Calculated properties

Q: What does PBEsol give for ordered In0.2Ga0.8As0.8P0.2 (I-4)?
A: The E_f is -0.30 eV/atom.

Q: What does PBEsol give for a C_N center (next to 3 Hf and 3 Nb) in Nb2TaHfN4 (P3m1) (1 in 16)?
A: The density of states within about 0.4 eV of the Fermi energy is 0.238 states/eV per atom.

When CoSi2 (Fm-3m) is measured, the work function is 4.55 eV (polycrystal).
Q: What does PBE give for CaF2-type CoSi2(111) (15.5 Å film)?
A: The work function φ is 5.09 eV.

Q: What does PBE give for Mn2AlSb (P21)?
A: The mean atomic volume is 15.2 Å3/atom.